Relaxed structures from a DFT study of these cases:
- an N dangling bond (backed by two Si) with added F near the interface of nitrided SiO2 on Si0.75Ge0.25(110) strained to Si
- an N dangling bond (backed by two Si) near the interface of nitrided SiO2 on Si0.75Ge0.25(110) strained to Si

They can include metastable forms and reference structures, such as a clean host or a free molecule. Learned potentials proposed many of the starting structures, and made any amorphous part.

A periodic cell (FGe24H4N8O68Si131, net moment 1 μB), relaxed in r2SCAN:
236
Lattice="10.8886 0 0 0 11.5491 0 -0.7137 -0.4219 31.6983" pbc="T T T"
Si 1.264 7.721 0.541
Si 2.372 5.568 0.666
Si 7.723 1.76 0.826
Si 7.957 5.562 0.948
Si 6.627 7.493 0.928
Si 2.79 9.475 0.851
Si 1.227 11.295 0.931
Si 2.315 1.85 1.019
Si 0.911 3.738 0.976
Si 6.503 11.346 0.956
Si 6.53 3.716 1.107
Si 7.896 9.453 1.059
Ge 10.768 7.585 2.648
Si 9.271 1.747 2.685
Si 3.667 5.667 2.728
Ge 5.209 7.489 2.85
Si 3.719 1.739 2.921
Ge 5.061 3.726 2.941
Si 10.558 3.712 2.922
Si 9.299 5.676 2.854
Si 3.889 9.475 2.893
Si 9.326 9.498 2.899
Si 5.152 11.41 2.88
Si 10.709 11.398 2.857
Si 7.911 1.777 4.656
Si 2.454 5.644 4.738
Si 1.1 7.551 4.742
Si 1.096 3.734 4.786
Si 6.578 3.728 4.794
Si 7.946 5.653 4.783
Si 6.551 7.525 4.826
Ge 2.483 9.476 4.812
Ge 7.925 9.479 4.828
Si 1.06 11.397 4.84
Si 6.536 11.441 4.779
Ge 2.436 1.769 4.892
Ge 9.243 1.77 6.67
Si 5.263 3.741 6.74
Si 3.86 5.639 6.658
Si 9.287 5.68 6.714
Si 5.213 7.56 6.749
Si 10.652 7.578 6.699
Ge 3.885 1.8 6.832
Ge 10.664 3.734 6.757
Si 3.875 9.494 6.765
Si 9.277 9.48 6.797
Si 5.257 11.391 6.764
Si 10.629 11.377 6.755
Ge 2.508 5.646 8.639
Si 1.121 7.599 8.642
Si 7.932 1.782 8.679
Si 1.136 3.701 8.717
Si 6.581 3.705 8.671
Ge 7.942 5.655 8.678
Si 6.551 7.6 8.697
Si 2.526 9.472 8.689
Si 7.949 9.488 8.733
Ge 1.13 11.418 8.702
Si 6.593 11.411 8.705
Si 2.507 1.808 8.775
Si 9.301 1.788 10.609
Si -0.189 3.675 10.645
Ge 5.229 3.724 10.634
Si 3.875 5.687 10.594
Si -0.172 7.621 10.623
Si 5.233 7.584 10.637
Si 3.838 9.47 10.645
Si -0.221 -0.13 10.672
Ge 5.224 -0.14 10.685
Si 3.828 1.802 10.71
Ge 9.361 5.66 10.657
Si 9.316 9.507 10.658
Si 7.956 1.787 12.543
Ge 2.498 5.665 12.533
Si 1.175 -0.125 12.576
Si 1.151 3.689 12.574
Si 6.602 3.692 12.579
Ge 7.95 5.657 12.643
Si 1.129 7.631 12.587
Si 6.561 7.598 12.578
Si 2.537 9.51 12.599
Ge 7.976 9.506 12.646
Si 6.589 -0.094 12.668
Si 2.534 1.779 12.672
Ge 9.3 1.803 14.51
Si -0.214 3.74 14.473
Si 5.251 3.663 14.481
Ge 3.946 5.658 14.492
Si -0.197 7.596 14.54
Si 5.281 7.643 14.527
Si 3.921 9.562 14.519
Ge -0.147 -0.151 14.557
Si 3.878 1.767 14.639
Si 9.356 5.671 14.578
Si 9.333 9.501 14.629
Si 5.312 -0.115 14.664
Si 1.135 3.726 16.358
Si 6.562 3.695 16.389
Si 2.523 5.598 16.374
Ge 1.306 7.631 16.401
Si 6.701 7.676 16.403
Ge 7.964 1.789 16.547
Ge 7.938 5.644 16.514
Si 2.625 9.599 16.46
Si 1.139 -0.123 16.567
Si 2.468 1.817 16.559
Si 8.107 9.531 16.641
Si 6.604 -0.185 16.701
Si 3.965 5.657 18.169
Si 5.281 7.575 18.208
Si 5.257 3.729 18.301
Si -0.118 3.795 18.309
Si 9.469 5.723 18.325
Si 0.029 7.529 18.366
Si 3.78 1.805 18.52
Si 9.382 1.89 18.461
Si 3.852 9.396 18.464
Si 5.116 -0.093 18.622
Si -0.197 -0.05 18.553
Si 9.522 9.409 18.605
O 1.017 4.01 19.497
O 6.411 4.065 19.459
O 3.253 5.855 19.631
O 6.074 7.453 19.636
O 2.782 8.914 19.621
H 8.511 1.938 19.666
O 0.803 0.26 19.813
O 9.109 5.953 19.936
N 0.701 7.125 19.956
O 8.672 9.051 19.966
O 5.662 0.391 20.143
N 3.219 1.441 20.181
Si 1.901 8.099 20.743
Si 1.702 1.069 20.891
Si 10.35 6.374 20.95
Si 4.686 1.32 21.13
Si 1.126 3.949 21.131
Si 6.124 4.079 21.074
Si 3.526 5.699 21.229
Si 6.001 7.169 21.232
O 5.085 2.88 21.275
O 0.925 2.382 21.471
N 5.281 5.578 21.494
Si 8.627 8.511 21.512
O 2.608 4.421 21.63
O 1.171 9.278 21.579
O 7.491 7.387 21.748
O 7.504 3.624 21.803
N -0.118 4.942 21.801
N 2.879 7.174 21.872
O 9.913 7.606 21.911
O 5.182 8.34 21.994
O 1.975 0.148 22.165
O 8.457 9.83 22.383
O 8.437 0.972 22.454
O 4.727 0.778 22.63
Si 1.746 10.23 22.767
Si 7.987 2.491 22.91
Si 3.87 8.157 22.933
O 3.155 9.567 23.191
Si 8.19 11.121 23.307
Si 10.12 4.586 23.376
O 9.339 3.162 23.511
O 6.686 2.225 23.848
O 9.055 5.712 23.838
O 6.672 11.146 23.834
O 0.664 10.27 23.926
Si 5.69 0.897 23.971
O 0.579 4.577 24.277
O 4.295 7.571 24.371
O 9.155 10.97 24.582
O 6.794 6.872 24.717
F 2.755 0.055 24.977
Si 8.196 6.172 25.147
Si -0.268 10.634 25.172
O 4.889 0.953 25.317
Si 5.375 7.075 25.477
Si 0.98 5.236 25.692
O 0.815 6.866 25.675
O 9.064 7.294 25.914
O 0.149 0.415 26.003
H 7.912 5.012 25.998
O 4.864 5.654 25.997
O 2.449 4.715 26.11
Si 3.758 -0.018 26.244
O -0.248 9.334 26.153
Si -0.365 7.744 26.415
O 4.926 10.41 26.542
O -0.192 4.727 26.698
O 5.54 7.96 26.817
Si 3.88 4.794 26.904
O 4.72 3.431 27.13
O 2.543 10.521 27.051
Si -0.364 0.79 27.491
O 3.687 1.078 27.476
O 9.04 0.131 27.599
Si 5.543 9.387 27.579
O -0.452 2.371 27.786
O 7.082 9.824 27.861
O -0.28 7.405 27.998
Si -0.162 3.924 28.085
Si 4.517 2.223 28.187
O 3.561 5.447 28.368
Si 1.863 10.634 28.467
O 0.646 0.155 28.581
Si 8.241 10.669 28.563
O 1.281 4.168 28.741
O 5.815 1.674 29.02
O 1.332 9.187 28.974
O 9.649 4.557 29.121
O 4.782 9.272 29.051
O 9.297 9.628 29.219
O 3.55 2.871 29.3
Si 0.59 7.807 29.286
Si 2.323 5.22 29.391
O 1.678 6.673 29.615
O 2.912 11.038 29.681
O 7.659 0.019 29.78
O 8.02 2.728 29.8
Si 7.04 1.478 30.085
Si 3.997 9.994 30.276
Si 8.965 3.876 30.408
H 2.806 0.983 30.764
N -0.284 7.902 30.79
Si 9.575 9.282 30.765
Si 3.455 3.135 30.867
N 2.637 4.651 30.997
O 5.004 10.861 31.206
O 8.149 4.986 31.266
O 3.196 9.007 31.317
O 10.081 3.187 31.368
O 4.962 3.373 31.408
H 5.065 7.085 31.404
O 8.156 8.964 31.445
N 2.725 1.727 31.461
O -0.621 10.586 31.462

A periodic cell (FGe24H4N8O68Si131, net moment 1 μB), relaxed in r2SCAN:
236
Lattice="10.8886 0 0 0 11.5491 0 -0.7137 -0.4219 31.6983" pbc="T T T"
Si 1.305 7.766 0.516
Si 2.509 5.644 0.699
Si 2.808 9.527 0.845
Si 7.759 1.768 0.882
Si 7.952 5.518 0.922
Si 6.657 7.485 0.909
Si 1.219 11.329 0.946
Si 6.51 11.361 0.927
Si 7.904 9.459 1.034
Si 2.309 1.878 1.052
Si 1.053 3.864 1.102
Si 6.518 3.696 1.172
Ge 10.782 7.609 2.622
Si 9.299 1.772 2.722
Si 3.768 5.72 2.753
Si 9.31 5.697 2.825
Si 3.748 1.749 2.928
Ge 5.286 7.534 2.868
Si 3.922 9.496 2.885
Si 9.321 9.513 2.893
Si 5.188 11.427 2.877
Si 10.71 11.405 2.87
Ge 5.086 3.734 3.013
Si 10.579 3.745 2.951
Si 7.938 1.796 4.685
Si 2.484 5.669 4.725
Si 1.115 7.568 4.725
Si 6.61 3.745 4.839
Si 1.125 3.757 4.801
Si 7.972 5.674 4.775
Ge 2.506 9.487 4.802
Ge 7.957 9.502 4.844
Si 1.076 11.404 4.844
Si 6.562 11.458 4.784
Ge 2.45 1.778 4.89
Si 6.591 7.556 4.851
Ge 9.27 1.782 6.689
Si 3.875 5.656 6.659
Si 9.308 5.694 6.709
Si 10.674 7.59 6.693
Ge 3.897 1.812 6.832
Ge 10.687 3.75 6.768
Si 5.275 3.756 6.763
Si 5.229 7.574 6.755
Si 3.888 9.505 6.762
Si 9.303 9.495 6.809
Si 5.27 11.403 6.761
Si 10.654 11.388 6.766
Ge 2.521 5.656 8.641
Si 1.133 7.607 8.642
Si 7.943 1.79 8.686
Si 1.15 3.712 8.727
Si 6.592 3.714 8.688
Ge 7.953 5.664 8.671
Si 6.562 7.609 8.702
Si 2.538 9.479 8.688
Si 7.96 9.496 8.734
Ge 1.147 11.427 8.711
Si 6.604 11.419 8.701
Si 2.52 1.817 8.775
Si 9.306 1.792 10.616
Si -0.185 3.68 10.647
Ge 5.235 3.729 10.645
Si 3.881 5.691 10.598
Si -0.167 7.624 10.62
Si 5.238 7.588 10.64
Si 3.843 9.472 10.646
Si -0.216 -0.126 10.674
Ge 5.228 -0.137 10.676
Si 3.835 1.807 10.708
Ge 9.365 5.665 10.655
Si 9.321 9.51 10.659
Si 7.954 1.787 12.544
Ge 2.497 5.665 12.532
Si 1.173 -0.127 12.578
Si 1.149 3.691 12.576
Si 6.601 3.692 12.589
Ge 7.947 5.658 12.639
Si 1.128 7.629 12.587
Si 6.558 7.598 12.581
Si 2.534 9.508 12.596
Ge 7.974 9.504 12.643
Si 6.588 -0.097 12.656
Si 2.531 1.779 12.663
Ge 9.293 1.8 14.511
Si -0.227 3.74 14.467
Si 5.244 3.66 14.488
Ge 3.938 5.652 14.494
Si -0.202 7.589 14.538
Si 5.271 7.638 14.528
Si 3.91 9.555 14.52
Ge -0.16 -0.158 14.553
Si 5.301 -0.121 14.642
Si 3.87 1.762 14.626
Si 9.345 5.669 14.575
Si 9.326 9.49 14.624
Si 1.114 3.722 16.353
Si 6.551 3.69 16.399
Si 2.51 5.587 16.374
Ge 1.291 7.618 16.407
Si 6.678 7.667 16.411
Si 2.437 1.809 16.525
Ge 7.951 1.783 16.544
Ge 7.923 5.64 16.511
Si 2.606 9.587 16.459
Si 1.119 -0.138 16.564
Si 8.094 9.514 16.633
Si 6.6 -0.199 16.661
Si 3.94 5.64 18.178
Si 5.247 7.561 18.213
Si 5.237 3.714 18.305
Si -0.14 3.779 18.306
Si 9.451 5.707 18.323
Si 0.013 7.509 18.375
Si -0.225 -0.073 18.548
Si 5.1 -0.103 18.543
Si 3.758 1.788 18.459
Si 9.363 1.872 18.461
Si 3.822 9.385 18.467
Si 9.497 9.383 18.603
O 0.984 4 19.502
O 6.37 4.019 19.493
O 3.219 5.843 19.635
O 6.029 7.427 19.646
O 2.747 8.92 19.634
H 8.496 1.929 19.67
O 0.77 0.222 19.817
O 9.084 5.933 19.932
O 5.682 0.429 20.033
N 0.671 7.109 19.975
O 8.641 9.013 19.958
N 3.2 1.4 20.113
Si 1.87 8.09 20.754
Si 1.696 1.048 20.856
Si 4.676 1.285 21.044
Si 10.313 6.345 20.962
Si 1.083 3.927 21.136
Si 6.052 4.041 21.102
Si 3.479 5.69 21.236
Si 5.963 7.133 21.239
O 4.998 2.851 21.293
O 0.917 2.35 21.455
N 5.228 5.55 21.507
Si 8.577 8.468 21.502
O 2.554 4.421 21.643
O 1.135 9.261 21.607
O 7.461 7.323 21.736
N -0.182 4.895 21.807
O 7.403 3.568 21.869
N 2.852 7.173 21.88
O 9.874 7.583 21.918
O 5.168 8.313 22.011
O 2.014 0.135 22.128
O 8.35 9.788 22.36
O 4.765 0.627 22.489
O 8.34 0.92 22.51
Si 1.757 10.231 22.749
Si 3.854 8.143 22.949
Si 7.878 2.434 22.974
O 3.157 9.57 23.201
Si 8.119 11.049 23.331
Si 10.054 4.531 23.388
O 9.241 3.118 23.551
O 9.005 5.673 23.843
Si 5.575 0.766 23.911
O 6.554 2.122 23.891
O 6.62 11.063 23.923
O 0.763 10.38 23.973
O 0.53 4.516 24.268
O 4.261 7.54 24.381
O 9.144 10.851 24.549
O 6.769 6.873 24.738
O 4.494 0.766 25.057
Si 8.173 6.17 25.157
Si -0.276 10.611 25.164
Si 5.342 7.056 25.496
O 0.828 6.832 25.634
Si 0.983 5.196 25.661
O 9.075 7.296 25.877
O 0.073 0.398 25.998
H 7.896 5.03 26.038
O 4.851 5.617 25.991
O 2.449 4.667 26.079
O -0.194 9.3 26.117
Si -0.347 7.712 26.381
O 4.853 10.369 26.445
Si 3.877 0.22 26.527
F 2.795 1.495 26.51
O -0.196 4.749 26.684
O 5.487 7.94 26.836
Si 3.877 4.726 26.887
O 2.582 10.761 27.043
O 4.769 3.396 27.142
Si -0.422 0.802 27.48
Si 5.5 9.414 27.523
O 8.965 0.183 27.615
O -0.461 2.385 27.721
O 4.755 0.824 27.816
O 7.059 9.81 27.799
O -0.279 7.4 27.972
Si -0.177 3.926 28.055
Si 4.858 2.317 28.349
O 3.551 5.377 28.35
Si 1.833 10.693 28.438
Si 8.162 10.689 28.546
O 0.566 0.14 28.577
O 1.257 4.156 28.743
O 1.377 9.185 28.818
O 4.755 9.341 29.02
O 9.598 4.549 29.063
Si 0.624 7.83 29.23
O 9.258 9.687 29.214
O 6.204 2.332 29.281
O 3.644 2.764 29.317
Si 2.305 5.215 29.37
O 1.704 6.69 29.567
O 7.467 0.004 29.733
O 2.855 11.081 29.669
O 8.629 2.391 30.048
Si 7.274 1.536 30.203
Si 3.98 10.06 30.246
Si 9.128 3.868 30.443
H 2.68 0.994 30.722
N -0.223 7.963 30.746
Si 9.6 9.322 30.742
Si 3.427 3.113 30.864
N 2.639 4.653 30.966
O 8.061 4.822 31.207
O 4.964 10.933 31.202
O 3.184 9.061 31.286
N 2.618 1.738 31.418
O -0.509 3.598 31.412
H 5.043 7.086 31.422
O -0.605 10.627 31.45
O 8.21 8.959 31.458
O 4.86 3.357 31.551

A periodic cell (FGe24H4N8O68Si131, charge -1), relaxed in r2SCAN:
236
Lattice="10.8886 0 0 0 11.5491 0 -0.7137 -0.4219 31.6983" pbc="T T T"
Si 1.349 7.782 0.569
Si 2.429 5.628 0.707
Si 7.783 1.776 0.815
Si 7.963 5.583 0.949
Si 6.647 7.523 0.918
Si 2.813 9.57 0.889
Si 6.525 11.382 0.91
Si 2.342 1.907 1.024
Si 0.957 3.802 1.016
Si 7.927 9.484 1.002
Si 1.244 11.366 1.007
Si 6.566 3.716 1.121
Ge 10.784 7.628 2.638
Si 9.3 1.784 2.701
Si 3.713 5.698 2.757
Si 3.768 1.765 2.905
Si 10.578 3.76 2.94
Si 9.313 5.714 2.853
Ge 5.247 7.529 2.857
Si 3.943 9.519 2.904
Si 9.332 9.536 2.877
Si 5.21 11.447 2.866
Si 10.716 11.438 2.904
Ge 5.1 3.754 2.957
Si 7.935 1.809 4.665
Si 2.471 5.673 4.748
Si 1.117 7.577 4.737
Si 1.121 3.756 4.797
Si 6.605 3.752 4.813
Si 7.966 5.683 4.79
Si 6.575 7.549 4.836
Ge 2.504 9.503 4.807
Ge 7.946 9.505 4.821
Si 6.569 11.466 4.778
Ge 2.459 1.794 4.87
Si 1.085 11.417 4.865
Ge 9.263 1.784 6.678
Si 5.273 3.758 6.745
Si 3.873 5.652 6.667
Si 9.307 5.691 6.717
Si 5.222 7.578 6.749
Si 10.666 7.597 6.697
Ge 3.897 1.811 6.821
Ge 10.681 3.752 6.761
Si 3.887 9.505 6.763
Si 9.294 9.492 6.792
Si 5.267 11.408 6.751
Si 10.642 11.394 6.767
Ge 2.51 5.652 8.641
Si 1.128 7.599 8.642
Si 7.932 1.788 8.674
Si 1.143 3.701 8.721
Si 6.587 3.707 8.677
Ge 7.945 5.662 8.672
Si 6.558 7.599 8.692
Si 2.528 9.479 8.683
Si 7.95 9.494 8.722
Ge 1.137 11.419 8.711
Si 6.599 11.412 8.693
Si 2.51 1.814 8.761
Si 9.296 1.779 10.607
Si -0.196 3.67 10.639
Ge 5.223 3.719 10.633
Si 3.873 5.676 10.595
Si -0.18 7.616 10.615
Si 5.225 7.579 10.623
Si 3.836 9.458 10.636
Si 9.312 9.497 10.648
Si -0.231 -0.134 10.668
Si 3.826 1.791 10.696
Ge 9.358 5.649 10.654
Ge 5.216 11.404 10.664
Si 7.94 1.77 12.534
Ge 2.479 5.65 12.523
Si 1.161 -0.147 12.571
Si 6.576 -0.117 12.645
Si 1.138 3.669 12.569
Si 6.59 3.669 12.582
Ge 7.932 5.641 12.633
Si 1.113 7.609 12.582
Si 6.546 7.576 12.562
Si 2.519 9.492 12.581
Ge 7.959 9.488 12.632
Si 2.518 1.762 12.65
Ge -0.172 -0.184 14.547
Ge 9.284 1.769 14.501
Si 5.225 3.638 14.479
Si -0.242 3.716 14.459
Ge 3.92 5.625 14.483
Si -0.222 7.566 14.531
Si 5.25 7.615 14.498
Si 3.893 9.528 14.502
Si 5.283 -0.144 14.629
Si 3.854 1.736 14.617
Si 9.332 5.638 14.568
Si 9.312 9.464 14.615
Si 1.094 3.692 16.35
Si 6.526 3.655 16.398
Si 2.49 5.558 16.363
Ge 1.27 7.584 16.405
Si 6.669 7.634 16.367
Si 2.6 9.55 16.449
Si 2.41 1.779 16.512
Ge 7.929 1.758 16.526
Ge 7.9 5.608 16.499
Si 1.11 -0.179 16.561
Si 8.073 9.487 16.622
Si 6.585 11.32 16.648
Si 3.929 5.592 18.159
Si 5.258 7.496 18.171
Si 5.205 3.658 18.306
Si -0.169 3.754 18.299
Si 9.413 5.671 18.323
Si 9.342 1.84 18.443
Si -0.027 7.472 18.363
Si 3.842 9.323 18.442
Si -0.251 -0.104 18.534
Si 5.079 -0.141 18.527
Si 3.722 1.731 18.451
Si 9.471 9.352 18.601
O 6.332 3.931 19.514
O 0.94 3.982 19.512
O 3.207 5.821 19.617
O 6.106 7.297 19.567
O 2.739 8.847 19.579
H 8.482 1.895 19.658
O 0.719 0.205 19.823
O 9.06 5.886 19.943
O 5.658 0.403 20.024
N 0.643 7.052 19.957
O 8.613 9.001 19.966
N 3.159 1.34 20.118
Si 1.851 8.04 20.698
Si 1.646 1.023 20.862
Si 4.639 1.24 21.029
Si 10.289 6.312 20.966
Si 1.051 3.911 21.142
Si 6.003 3.981 21.116
Si 3.459 5.662 21.216
Si 5.968 7.082 21.164
O 4.933 2.803 21.328
O 0.888 2.336 21.463
N 5.208 5.517 21.493
Si 8.558 8.449 21.505
O 1.119 9.241 21.506
O 2.532 4.399 21.632
O 7.432 7.309 21.748
N -0.195 4.883 21.844
O 5.131 8.308 21.822
O 7.328 3.502 21.922
N 2.826 7.145 21.855
O 9.853 7.56 21.911
O 1.91 0.123 22.161
O 8.344 9.765 22.378
O 4.745 0.55 22.469
O 8.325 0.885 22.612
Si 1.706 10.173 22.69
Si 3.864 8.159 22.827
Si 7.837 2.399 23.045
O 3.158 9.578 23.082
Si 10.058 4.515 23.438
Si 8.138 10.992 23.398
O 9.188 3.138 23.565
Si 5.551 0.659 23.878
O 6.476 2.041 23.931
O 9.055 5.694 23.922
O 0.706 10.135 23.911
O 6.61 10.979 23.962
O 0.546 4.461 24.308
O 4.364 7.642 24.263
O 9.153 10.749 24.607
O 6.848 6.976 24.797
O 4.391 0.49 24.99
Si 8.194 6.16 25.228
Si -0.227 10.518 25.164
Si 5.386 7.225 25.447
Si 0.995 5.121 25.72
O 0.835 6.752 25.685
O 0.298 0.298 25.862
H 7.809 4.989 26.022
O 4.834 5.844 26.021
O 2.507 4.673 26.131
O 9.102 7.194 26.061
O -0.159 9.22 26.148
F 9.554 1.995 26.174
Si 4.04 0.026 26.506
Si -0.299 7.648 26.47
O -0.147 4.609 26.74
O 5.429 8.256 26.691
O 2.745 10.648 26.841
Si 3.921 4.914 26.933
O 5.357 10.833 27.046
Si -0.463 1.008 27.194
O 4.886 3.628 27.191
O 3.832 1.346 27.378
O 9.083 0.06 27.509
Si 5.731 9.439 27.747
O 7.311 9.562 28.023
O -0.143 7.349 28.056
O -0.165 2.346 28.18
Si 4.645 2.415 28.237
Si -0.075 3.931 28.2
O 0.653 0.135 28.255
Si 1.885 10.711 28.26
O 3.624 5.579 28.387
Si 8.396 10.646 28.557
O 1.496 9.208 28.735
O 1.339 4.403 28.801
O 5.887 1.778 29.057
O 4.869 9.252 29.14
O 9.701 4.625 29.17
O 3.597 2.995 29.297
Si 0.733 7.905 29.287
O 9.513 9.711 29.26
Si 2.419 5.374 29.46
O 2.991 11.105 29.452
O 7.689 0.017 29.704
O 1.871 6.855 29.732
O 8.122 2.732 29.804
Si 7.14 1.488 30.079
Si 3.989 10.089 30.236
Si 9.015 3.911 30.43
H 2.695 1.083 30.652
N -0.128 8.021 30.8
Si 9.672 9.342 30.806
Si 3.466 3.192 30.878
N 2.722 4.739 31.045
O 4.966 10.98 31.183
O 8.145 4.999 31.265
O 3.13 9.169 31.279
N 2.662 1.79 31.386
O 4.971 3.338 31.44
O 10.118 3.252 31.421
H 5.053 7.122 31.415
O 8.231 8.96 31.416
O -0.62 10.66 31.555

A periodic cell (FGe24H4N8O68Si131, charge -1), relaxed in r2SCAN:
236
Lattice="10.8886 0 0 0 11.5491 0 -0.7137 -0.4219 31.6983" pbc="T T T"
Si 1.351 7.794 0.546
Si 2.42 5.625 0.698
Si 7.819 1.79 0.798
Si 6.688 7.557 0.941
Si 2.871 9.543 0.858
Si 6.571 11.399 0.949
Si 2.381 1.913 1.036
Si 0.961 3.795 1.012
Si 8.019 5.64 1
Si 7.977 9.516 1.008
Si 1.309 11.364 1.007
Si 6.626 3.752 1.11
Ge 10.822 7.632 2.648
Si 9.326 1.782 2.698
Si 3.737 5.707 2.742
Si 3.797 1.792 2.923
Ge 5.147 3.776 2.948
Si 10.601 3.754 2.95
Si 9.35 5.721 2.903
Ge 5.267 7.546 2.862
Si 3.958 9.528 2.902
Si 9.378 9.54 2.88
Si 10.763 11.442 2.903
Si 5.22 11.462 2.877
Si 7.955 1.811 4.663
Si 2.499 5.678 4.743
Si 1.147 7.584 4.746
Si 1.143 3.764 4.805
Si 6.629 3.759 4.821
Si 7.986 5.691 4.82
Si 6.594 7.557 4.842
Ge 2.526 9.514 4.812
Ge 7.967 9.513 4.814
Si 6.584 11.472 4.785
Ge 2.485 1.808 4.885
Si 1.11 11.43 4.874
Ge 9.275 1.792 6.681
Si 3.892 5.658 6.668
Si 9.324 5.701 6.74
Si 10.683 7.605 6.701
Ge 3.915 1.818 6.836
Si 5.291 3.764 6.751
Ge 10.694 3.76 6.766
Si 5.238 7.586 6.755
Si 3.904 9.513 6.77
Si 9.308 9.499 6.791
Si 5.284 11.414 6.761
Si 10.656 11.403 6.77
Ge 2.52 5.658 8.641
Si 1.138 7.606 8.647
Si 7.943 1.795 8.679
Si 1.152 3.707 8.727
Si 6.598 3.713 8.686
Ge 7.954 5.669 8.688
Si 6.567 7.606 8.702
Si 2.537 9.485 8.687
Si 7.962 9.5 8.723
Ge 1.145 11.425 8.717
Si 6.611 11.417 8.703
Si 2.518 1.82 8.77
Si 9.3 1.784 10.614
Si -0.191 3.675 10.645
Ge 5.226 3.724 10.638
Si 3.876 5.681 10.599
Si -0.174 7.621 10.62
Si 5.228 7.584 10.632
Si 3.839 9.463 10.643
Si -0.227 -0.13 10.672
Ge 5.22 -0.14 10.67
Si 3.83 1.796 10.704
Ge 9.364 5.654 10.667
Si 9.316 9.5 10.652
Si 7.938 1.774 12.538
Ge 2.48 5.654 12.528
Si 1.16 -0.145 12.577
Si 1.138 3.672 12.576
Si 6.588 3.673 12.589
Ge 7.929 5.645 12.64
Si 1.114 7.612 12.588
Si 6.543 7.58 12.574
Si 2.519 9.496 12.588
Ge 7.957 9.491 12.633
Si 6.575 -0.115 12.652
Si 2.517 1.764 12.655
Ge -0.182 -0.181 14.547
Ge 9.276 1.773 14.506
Si 5.22 3.639 14.484
Si -0.248 3.719 14.462
Ge 3.917 5.627 14.491
Si -0.228 7.568 14.535
Si 5.246 7.616 14.514
Si 3.887 9.529 14.512
Si 5.279 -0.145 14.636
Si 3.851 1.736 14.62
Si 9.326 5.641 14.573
Si 9.304 9.464 14.617
Si 1.087 3.694 16.352
Si 6.514 3.656 16.405
Si 2.483 5.56 16.37
Ge 1.26 7.583 16.41
Si 6.657 7.63 16.392
Si 2.399 1.781 16.508
Ge 7.917 1.757 16.53
Ge 7.89 5.605 16.502
Si 2.581 9.554 16.451
Si 1.094 -0.175 16.56
Si 8.063 9.484 16.624
Si 6.573 11.318 16.658
Si 3.91 5.597 18.176
Si 5.23 7.508 18.19
Si -0.178 3.743 18.3
Si 5.19 3.667 18.312
Si 9.403 5.659 18.322
Si 3.704 1.737 18.448
Si 9.329 1.834 18.444
Si -0.036 7.458 18.368
Si 3.812 9.329 18.446
Si -0.27 -0.113 18.531
Si 5.058 -0.138 18.534
Si 9.461 9.34 18.597
O 0.93 3.966 19.516
O 6.313 3.952 19.523
O 3.186 5.814 19.637
O 6.024 7.347 19.62
O 2.727 8.832 19.593
H 8.471 1.894 19.661
O 0.698 0.193 19.821
O 9.037 5.877 19.938
O 5.627 0.406 20.035
N 0.627 7.032 19.965
O 8.595 8.981 19.955
N 3.126 1.352 20.11
Si 1.83 8.028 20.708
Si 1.621 1.01 20.863
Si 4.599 1.254 21.023
Si 10.264 6.294 20.966
Si 1.027 3.893 21.146
Si 5.977 3.996 21.123
Si 3.428 5.658 21.237
Si 5.916 7.1 21.214
O 4.912 2.812 21.323
O 0.86 2.32 21.47
N 5.176 5.521 21.52
Si 8.534 8.433 21.494
O 1.079 9.228 21.493
O 2.5 4.393 21.648
O 7.401 7.306 21.749
N -0.235 4.851 21.838
O 7.301 3.512 21.932
N 2.796 7.139 21.881
O 9.825 7.541 21.909
O 5.095 8.306 21.929
O 1.885 0.1 22.153
O 8.318 9.755 22.358
O 4.66 0.572 22.465
O 8.258 0.875 22.579
Si 1.619 10.164 22.697
Si 3.8 8.154 22.9
Si 7.785 2.384 23.034
O 3.047 9.551 23.155
Si 10.007 4.484 23.425
Si 8.053 10.979 23.361
O 9.139 3.094 23.604
O 0.532 10.159 23.843
Si 5.482 0.656 23.862
O 6.432 2.024 23.93
O 8.989 5.658 23.876
O 6.517 10.957 23.894
O 0.474 4.442 24.319
O 4.291 7.666 24.355
O 9.014 10.769 24.619
O 6.77 6.899 24.718
O 4.341 0.498 24.99
Si -0.357 10.535 25.14
Si 8.136 6.142 25.176
Si 5.372 7.21 25.475
Si 0.933 5.113 25.722
O 0.749 6.747 25.684
O 0.201 0.332 25.772
H 7.789 4.985 26.01
O 9.019 7.222 25.977
O 2.463 4.71 26.077
O 4.806 5.855 26.09
O -0.226 9.236 26.112
Si -0.391 7.665 26.432
Si 4.042 -0.012 26.501
O 5.605 8.219 26.718
F 1.218 2.094 26.844
O -0.201 4.617 26.762
O 2.758 10.587 26.837
Si 3.856 4.884 26.918
O 5.37 10.773 26.966
O 4.812 3.585 27.147
Si -0.019 1.03 27.283
O 9.343 0.135 27.405
O 3.872 1.255 27.442
Si 5.875 9.457 27.724
O 7.441 9.739 27.946
O -0.295 7.41 28.028
O 10.169 2.345 28.099
Si 4.648 2.391 28.233
Si -0.18 3.859 28.186
Si 2.001 10.603 28.303
O 0.846 0.137 28.387
O 3.504 5.498 28.378
Si 8.568 10.804 28.464
O 1.523 9.113 28.717
O 1.286 4.128 28.808
O 5.925 1.791 29.029
O 5.057 9.231 29.147
O 9.725 4.689 29.203
O 9.596 9.815 29.247
O 3.634 2.966 29.322
Si 0.645 7.861 29.252
Si 2.294 5.221 29.423
O 3.107 10.977 29.466
O 7.891 0.213 29.6
O 1.651 6.673 29.644
O 7.958 2.982 29.924
Si 7.184 1.581 30.06
Si 4.13 10.001 30.255
Si 9.028 4.032 30.486
H 2.818 1.04 30.718
N -0.145 8.054 30.794
Si 9.693 9.413 30.789
Si 3.504 3.189 30.897
N 2.675 4.693 31.027
O 5.049 10.94 31.202
O 3.244 9.077 31.281
N 2.757 1.763 31.433
O 10.109 3.253 31.421
O 8.291 5.178 31.368
H 5.121 7.116 31.419
O 8.233 9.063 31.379
O 5.001 3.416 31.451
O -0.575 10.697 31.57
